DFT (PBEsol) run on Sb₂Te₅ [Fdd2] (remark: doubtful) finished: one-third of the trace of the high-frequency dielectric tensor = 16.03, isotropically averaged refractive index n(λ → ∞) = 4.003